r2SCAN (VASP) gives Sb_As at the ISF on the (111) plane in InAs (No. 216) (charge state 0) a ΔV_rel at a site remote from the fault plane of 12.0 Å³.
hybrid DFT (HSE06) predicts that Ga on the As site in CuAu-I ordered In0.5Ga0.5As (No. 115) (atomically ordered alloy, global-minimum geometry for each charge state q) (remark: not checked against measurements) has a relaxation volume for q = -1, E_F at the VBM of 4.1 Å³, a charge-state -1 relaxation volume, Fermi level pinned to the conduction band edge of -12.5 Å³, a ∂E^f/∂ε_biax, (001) plane, tensile ε > 0, q = -1, E_F = VBM of 57 meV/%, a minimum strain derivative of the defect formation energy over orientations, uniaxial tension along [100] of the tetragonal cell, charge state -1, Fermi level at the VBM of -9 meV/% and an upper limit over orientations of the formation energy vs. tensile strain slope, [100] uniaxial stress in the tetragonal setting, charge -1, Fermi energy at the valence band edge of 65 meV/%.
r2SCAN (VASP) predicts that substitutional Mg solute on the Sc site at a coherent (111) twin boundary in Al3Sc (No. 221) (mirror-type twin boundary) has a ΔV_rel at a site remote from the fault plane of 1.7 Å³.
hybrid DFT (HSE06) predicts that the Li interstitial in wurtzite ZnO (at the lowest point of the migration energy curve) (remark: a rival form or path lies close; not checked against measurements) has a relaxation volume for q = +1, E_F at the VBM of 6.1 Å³ and a charge-state +1 relaxation volume, Fermi level pinned to the conduction band edge of 8.6 Å³.
DFT (r2SCAN) gives Y on Zr's site in rock-salt ZrN (Fm-3m) (remark: not checked against measurements) an Ω_rel of 4.1 Å³, a slope of the defect formation energy versus biaxial strain in the (001) plane (tensile positive) of -105 meV/% and a dE_f/dε (uniaxial stress ∥ [100], tensile ε > 0) of -43 meV/%.
DFT (PBEsol) predicts that Ru at a substitutional site next to a vacancy in hexagonal close-packed Ti (at the lowest point of the migration energy curve) (remark: a rival form or path lies close; this method missed its lab check) has an Ω_rel of -13.0 Å³.
DFT (r2SCAN) predicts that substitutional Zr on the Cu site in θ-CuAl2 (remark: not checked against measurements) has an Ω_rel of 20.3 Å³, a slope of the defect formation energy versus biaxial strain in the (001) plane (tensile positive) of -4 meV/% and a dE_f/dε (uniaxial stress ∥ [100], tensile ε > 0) of -1 meV/%.
DFT (r2SCAN) predicts that B at a substitutional site next to Zn at a substitutional site in diamond cubic Si (most stable geometry for each charge state) (remark: the pair may not be bound) has a relaxation volume for q = -2, E_F at the VBM of -13.9 Å³, a charge-state -2 relaxation volume, Fermi level pinned to the conduction band edge of -8.3 Å³, a ∂E^f/∂ε_biax, (001) plane, tensile ε > 0, q = -2, E_F = VBM of 107 meV/%, a dE_f/dε for uniaxial stress ∥ [110] (ε > 0 in tension, q = -2, E_F = E_VBM, min. over orientations) of 34 meV/% and a max ∂E_form/∂ε for [110] uniaxial stress, tension positive, maximum taken over orientations, charge state q = -2, ε_F = VBM of 66 meV/%.
hybrid DFT (HSE06) gives substitutional P on the Al site in wurtzite AlN (most stable geometry for each charge state) (remark: not checked against measurements) a relaxation volume for q = +2, E_F at the VBM of -4.3 Å³, a charge-state +2 relaxation volume, Fermi level pinned to the conduction band edge of 9.7 Å³, a ∂E^f/∂ε_biax, (001) plane, tensile ε > 0, q = +2, E_F = VBM of 294 meV/% and a strain coefficient of the formation energy for uniaxial stress along [100], tension positive, charge state q = +2, E_F = VBM of 104 meV/%.
hybrid DFT (HSE06) predicts that substitutional O on the C site next to substitutional P on the Si site in 4H-SiC (most stable geometry for each charge state) (remark: the pair may not be bound; not checked against measurements) has a relaxation volume for q = +3, E_F at the VBM of -1.4 Å³, a charge-state +3 relaxation volume, Fermi level pinned to the conduction band edge of -0.3 Å³, a ∂E^f/∂ε_biax, (001) plane, tensile ε > 0, q = +3, E_F = VBM of -115 meV/%, a dE_f/dε for uniaxial stress ∥ [100] (ε > 0 in tension, q = +3, E_F = E_VBM, min. over orientations) of -76 meV/% and a max ∂E_form/∂ε for [100] uniaxial stress, tension positive, maximum taken over orientations, charge state q = +3, ε_F = VBM of 17 meV/%.
DFT (r2SCAN) predicts that the Ge interstitial in InGaZnO4 (No. 10) (cation-ordered structure, lowest-energy configuration along the migration path) (remark: a rival form or path lies close; not checked against measurements) has a relaxation volume for q = +2, E_F at the VBM of 29.1 Å³ and a charge-state +2 relaxation volume, Fermi level pinned to the conduction band edge of 35.5 Å³.
RPBE gives Cu at a substitutional site next to a vacancy in bcc W (at the lowest point of the migration energy curve) (remark: the same calculation in PBEsol missed its lab check) an Ω_rel of -8.1 Å³.